When HfTa$_{2}$Mn$_{3}$ (P4/mmm, No. 123) is calculated with GGA-PBEsol, the transverse speed of sound in a polycrystal is 2.667 km/s and the elastic Debye temperature is 366.3 K.
We ran HSE on Si substituting for Ni ($\mathrm{Si_{Ni}}$) in D011 NiAl$_{3}$ (substitution level 1/8) and found that its density of states within about 0.4 eV of the Fermi level is 0.208 states/eV per atom.
We ran GGA-PBEsol on a (100)-oriented surface of Sr$_{2}$ZnNAs (P2$_{1}$/m, No. 11) (thickness t = 13.0 Å) and found that its ionization potential is 2.20 eV.
When Sb substituting for Se ($\mathrm{Sb_{Se}}$) (site 3 of 3) in Hf$_{3}$Sn$_{2}$S$_{7}$Se$_{3}$ (P3m1, No. 156) (substitution level 1/9) is calculated with r2SCAN+D3(BJ), the lattice constant a is 3.685 Å, the lattice constant c is 30.37 Å, the mean distance from the doped site to its 3 nearest neighbours is 2.876 Å and the change in volume per atom is 0.778 %.
When SrMg2PtGa (I4mm) is calculated with r²SCAN, the volume is 23.0 Å³ per atom.
When a (100)-oriented surface of KAg$_{2}$VO$_{4}$ (I$\bar{4}$2m, No. 121) (thickness t = 8.7 Å) is calculated with HISS, the computed smallest direct gap is 3.327 eV.
When ordered Hf$_{0.75}$Zr$_{0.25}$Co (R$\bar{3}$m, No. 166) is calculated with r2SCAN+rVV10, the density of states within about 0.4 eV of the Fermi level is 0.467 states/eV per atom, the spin polarisation near the Fermi level is 63.56 % and the largest spin moment on one atom is 1.441 μB.
We ran HSE12s+SOC on a (11$\bar{2}$0)-oriented surface of In$_{2}$Ga$_{3}$PSb$_{4}$ (R3m, No. 160) (thickness t = 6.5 Å) and found that its electron affinity is 4.48 eV.
When the (100) surface of Pt7SnSb2 (I4/mmm) (7.9 Å film) is calculated with rev-vdW-DF2 (remark: doubtful: it includes the strain energy of another functional's geometry), the surface energy is 1.40 J/m².
When a (110)-oriented surface of MgSc$_{2}$Co (P4/mmm, No. 123) (thickness t = 6.6 Å) is calculated with HISS (remark: doubtful: it includes the strain energy of another functional's geometry), the surface energy is 1.43 J/m².
We ran r²SCAN on a neutral Nb vacancy defect ($\mathrm{Vac_{Nb}}$) (next to 5 Nb and 3 Rh) in Nb$_{4}$Rh (R$\bar{3}$m, No. 166) (supercell size: 35 atoms) and found that its mean outward shift of the defect site's first shell of neighbours is -0.038 Å and its largest shift of a host atom is 0.155 Å.
We ran GGA-PBEsol on a neutral P interstitial in In3P2Sb (P3m1) (48-atom cell) (remark: doubtful: the moment doesn't fit the electron count, so bands are partly filled on this k-mesh) and found that its net spin moment of the cell is 0.556 μB and its largest spin moment on one atom is 0.128 μB.
We ran r²SCAN on Mn2Co4Ga2C (I4/mmm) (remark: doubtful: it relaxed to a cell whose proportions differ from the given one's by over 8%) and found that its transverse speed of sound in a polycrystal is 3.450 km/s and its elastic Debye temperature is 511.6 K.
When a slab cut parallel to the (110) plane of ScPtAgZn (t ≈ 9 Å, outermost Ag atoms replaced with Cd) is calculated with GGA-PBEsol, the mean distance to the nearest neighbour is 2.627 Å, the height between the outermost atoms is 8.586 Å and the distance from a replaced site to the nearest atom of the rest of the film is 2.752 Å.
When AcCuF6 (R-3m) is calculated with HSE, the net magnetic moment is 0.25 μB per atom.
We ran DFT-LDA on a (10$\bar{1}$1)-oriented surface of IrCo (R$\bar{3}$m, No. 166) (thickness t = 9.1 Å) (remark: doubtful: it includes the strain energy of another functional's geometry) and found that its surface energy is 3.24 J/m².
When a (001)-oriented surface of ordered Sn$_{0.5}$Ge$_{0.5}$ (Pmma, No. 51) (H-capped slab of thickness 12.3 Å) is calculated with DFT-LDA, the electron affinity is 4.42 eV.
When the (10-10) surface of Mo2CoNi2Si4 (P-3m1) (13.0 Å film) is calculated with HSEsol (remark: doubtful: it includes the strain energy of another functional's geometry), the surface energy is 2.05 J/m².
We ran HSE12s on a (100)-oriented surface of YTe$_{2}$ (P4/nmm, No. 129) (thickness t = 6.6 Å) and found that its computed band gap is 0.00 eV.
When MnHfSb2 (P-3m1) is calculated with PET-OMat-S (machine-learned potential), the elastic constant C44 is 80.52 GPa, the Poisson's ratio (Hill average) is 0.280, the longitudinal speed of sound in a polycrystal is 3.849 km/s, the transverse speed of sound in a polycrystal is 2.129 km/s and the elastic Debye temperature is 250.8 K.
When a (010)-oriented surface of Ag$_{5}$In$_{4}$ (P$\bar{1}$, No. 2) (thickness t = 9.1 Å) is calculated with HSE, the density of states within about 0.2 eV of the Fermi level is 0.313 states/eV per atom.
We ran HSE on a (100)-oriented surface of Nb$_{6}$VPt (I4/mmm, No. 139) (thickness t = 9.1 Å) and found that its density of states within about 0.2 eV of the Fermi level is 0.723 states/eV per atom.
When a (100)-oriented surface of ordered ZnS$_{0.8}$Te$_{0.2}$ (I$\bar{4}$, No. 82) (thickness t = 8.7 Å) is calculated with GGA-PBEsol, the ionization potential is 5.70 eV.
When CrFeSb4 (P2/m) is calculated with PET-OMat-S (machine-learned potential), the formation energy is 0.07 eV per atom.
We ran GGA-PBEsol on Mn$_{3}$Fe$_{6}$CoNi$_{5}$ (Cm, No. 8) (remark: doubtful) and found that its density of states within about 0.4 eV of the Fermi level is 1.327 states/eV per atom, its spin polarisation near the Fermi level is -17.29 %, its largest spin moment on one atom is 1.572 μB and its energy of mixing from MnFe2Co2 and MnFe2Ni2 in the R-3m structure is -2.307 meV/atom.
We ran HSE on NiCu$_{5}$Al$_{4}$ (P3m1, No. 156) and found that its density of states within about 0.4 eV of the Fermi level is 0.338 states/eV per atom.
When a neutral Se antisite on the Te site ($\mathrm{Se_{Te}}$) in In$_{2}$Ga$_{2}$Se$_{3}$Te (Cm, No. 8) (supercell size: 48 atoms) is calculated with optPBE-vdW, the computed widest gap near the Fermi level is 0.418 eV and the computed gap between filled and empty levels is 0.418 eV.
We ran DFT-LDA on As substituting for Al (next to 9 Al and 3 Mn) in Mn5Al8 (R3m) (1 in 16) (remark: doubtful: the smearing may have much effect on the result) and found that its net spin moment of the cell is 0.017 μB and its largest spin moment on one atom is 0.006 μB.
We ran HSE on P substituting for Se ($\mathrm{P_{Se}}$) (next to 2 Hg and 2 Zn) in HgZn$_{2}$SSe$_{2}$ (Imm2, No. 44) (substitution level 1/10) (remark: doubtful: it includes the strain energy of another functional's geometry) and found that its substitution energy is 2.09 eV.
We ran HSE on a (100)-oriented surface of VW$_{2}$GeSi$_{5}$ (Fmm2, No. 42) (thickness t = 6.8 Å) (remark: doubtful) and found that its work function is 4.15 eV.
When a (0001) film of TaAlSi (about 11 Å thick) is calculated with GGA-PBEsol, the work function is 4.06 eV.
When a slab cut parallel to the (110) plane of Co$_{3}$Pt$_{2}$Al (~8 Å thick ({110} of the parent tetragonal lattice), outermost Al replaced by Cu) is calculated with SOGGA, the density of states within about 0.2 eV of the Fermi level is 1.406 states/eV per atom, the spin polarisation near the Fermi level is -61.64 % and the largest spin moment on one atom is 1.981 μB.